1. Ba2S3 [I41md, No. 109]: DFT (PBEsol) effective mass of electrons 0.64 m₀
2. Ge2N2O [Cmc21, No. 36], (100) in-plane biaxial strain of -1.2%: DFT (LDA) effective mass of electrons 0.33 m₀
3. AlGa4P5 [R3m, No. 160], [11-20], [1-100] shear strain component = +2.25%: vdW-DF-C09 effective mass of electrons 0.33 m₀
4. 2H-InAgO2 [P63/mmc, No. 194]: DFT (r2SCAN) (remark: doubtful: the differences between the cells may be largely numerical noise or rounding) effective mass of electrons 0.30 m₀
5. Al2In4As3Sb3 [C2, No. 5]: DFT (r2SCAN) effective mass of electrons 0.05 m₀
6. arsenopyrite (FeAsS), (100) in-plane biaxial strain of -1.5%: DFT (r2SCAN) (remark: doubtful) effective mass of electrons 2.43 m₀
7. neighborite (MgNaF3), +3% [100] uniaxial strain: PBE+D3 effective mass of electrons 0.53 m₀
8. MnKCsF4 [I4mm, No. 107]: DFT (PBEsol) effective mass of electrons 0.48 m₀
9. HgZn3S4 [P3m1]: DFT (PBEsol) effective mass of electrons 0.11 m₀
10. MgZn4S4Se [R3m], +1.5% uniaxial strain along [0001]: DFT (PBE) effective mass of electrons 0.17 m₀
11. Li3AsO4 [Pnma, No. 62], fixed Li3PO4 cell: DFT (LDA) effective mass of electrons 0.64 m₀
12. HfBaO2S [P4/mmm, No. 123]: DFT (PBE) effective mass of electrons 0.38 m₀
13. GaCuMg4O6 [P2/m, No. 10]: mBJ effective mass of electrons 0.54 m₀
14. Pb2ZrHfO6 [P4/mmm]: DFT (PBE) (remark: doubtful) effective mass of electrons 0.26 m₀
15. LiInO2 [I41/amd], at 5 GPa: rSCAN effective mass of electrons 0.33 m₀
16. ScLaCaO4 [I4mm, No. 107]: DFT (PBE) effective mass of electrons 0.70 m₀